According to MACE-MPA-0 (machine-learned potential), Li₂ZnOSe (P4/mmm, tetragonal) (+2.4% uniaxial strain along [100]) has a lowest zone-centre optic mode frequency (negative when imaginary) of -100.9 cm⁻¹. At the PET-MAD-S 1.6 (machine-learned potential) level, Cd₂SnSe₂Te (Imm2, orthorhombic) shows a lowest zone-centre optic mode frequency (negative when imaginary) of -49.10 cm⁻¹. At the PET-OMat-S (machine-learned potential) level, In₂GaN₂Sb (Imm2, orthorhombic) shows a lowest zone-centre optic mode frequency (negative when imaginary) of 77.49 cm⁻¹. At the MEAM (force field) level, L10 CuNi shows a lowest zone-centre optic mode frequency (negative when imaginary) of 186.0 cm⁻¹. At the DFT-PBE level, PbBeS₂ (I4/mcm, tetragonal) shows a lowest zone-centre optic mode frequency (negative when imaginary) of -54.65 cm⁻¹. At the DFT-r2SCAN level, LiPd₂As (Fm-3m, cubic) shows a lowest zone-centre optic mode frequency (negative when imaginary) of 95.65 cm⁻¹. At the DFT-PBE level, CaNbAsO₆ (P312, trigonal) shows a lowest zone-centre optic mode frequency (negative when imaginary) of 37.86 cm⁻¹, a mean high-frequency relative permittivity of 4.297, a directionally averaged long-wavelength refractive index of 2.073 and a birefringence Δn (ne − no) of -0.405. At the MACE-MPA-0 (machine-learned potential) level, CdMnTi₂O₆ (R3, rhombohedral) shows a lowest zone-centre optic mode frequency (negative when imaginary) of 126.8 cm⁻¹. According to SevenNet-l3i5 (machine-learned potential), MnCoSe (F-43m, cubic) (on the lattice of MnCoTe) has a lowest zone-centre optic mode frequency (negative when imaginary) of 105.2 cm⁻¹. At the DFT-PBEsol level, HfGe₂SiO₈ (Pmmm, orthorhombic) shows a lowest zone-centre optic mode frequency (negative when imaginary) of 90.43 cm⁻¹. At the DFT-PBEsol level, MgSnSTe (P4/mmm) shows a lowest zone-centre optic mode frequency (negative when imaginary) of -155.3 cm⁻¹. According to SevenNet-0 (machine-learned potential), CsSb₄F₁₃ (I-4, tetragonal) has a lowest zone-centre optic mode frequency (negative when imaginary) of -30.96 cm⁻¹. According to DFT-PBEsol, Th₂Sn (I4/mcm, tetragonal) (on the lattice of Th2Ge) has a lowest zone-centre optic mode frequency (negative when imaginary) of 74.52 cm⁻¹. At the SevenNet-l3i5 (machine-learned potential) level, Hf4VCN4 (R3m) shows a lowest zone-centre optic mode frequency (negative when imaginary) of 61.81 cm⁻¹. At the DFT-PBEsol level, copper niobium sulfide (Cu₃NbS₄) (P-43m, cubic) (on the lattice of Cu3VS4) shows a lowest zone-centre optic mode frequency (negative when imaginary) of 89.52 cm⁻¹, a mean high-frequency relative permittivity of 7.288, a directionally averaged long-wavelength refractive index of 2.700 and a birefringence Δn (ne − no) of 0.000. At the DFT-PBEsol level, ScCuS2 (P3m1) shows a lowest zone-centre optic mode frequency (negative when imaginary) of 108.7 cm⁻¹, a mean high-frequency relative permittivity of 10.99 and a directionally averaged long-wavelength refractive index of 3.316. According to DFT-PBE, titanium dioxide-II (Pbcn, orthorhombic) has a lowest zone-centre optic mode frequency (negative when imaginary) of 132.1 cm⁻¹. According to PET-OMAD-S (machine-learned potential), ordered GeS₁.₇₅Se₀.₂₅ (R3m, rhombohedral) has a lowest zone-centre optic mode frequency (negative when imaginary) of 83.23 cm⁻¹. At the DFT-PBE level, TiRuIrAl (P4mm, tetragonal) (+2% uniaxial strain along [110]) shows a lowest zone-centre optic mode frequency (negative when imaginary) of 130.4 cm⁻¹. According to PET-MAD-S 1.6+D3(BJ) (machine-learned potential), ordered Ga₀.₇₅Al₀.₂₅As₀.₂₅Sb₀.₇₅ (R3m, rhombohedral) has a lowest zone-centre optic mode frequency (negative when imaginary) of 40.27 cm⁻¹. At the MACE-MPA-0 (machine-learned potential) level, BaCaGe2O6 (P4/mmm) shows a lowest zone-centre optic mode frequency (negative when imaginary) of 69.69 cm⁻¹. At the SevenNet-l3i5+D3(BJ) (machine-learned potential) level, ordered Hf₀.₂₅Zr₀.₇₅S₂ (P-4m2, tetragonal) shows a lowest zone-centre optic mode frequency (negative when imaginary) of -34.73 cm⁻¹. According to DFT-r2SCAN, AgCuIn4 (I422) (+3% uniaxial strain along [001], other dimensions held) has a lowest zone-centre optic mode frequency (negative when imaginary) of 54.59 cm⁻¹. According to SevenNet-l3i5 (machine-learned potential), Zn₂AsF (R3m, rhombohedral) has a lowest zone-centre optic mode frequency (negative when imaginary) of -106.9 cm⁻¹.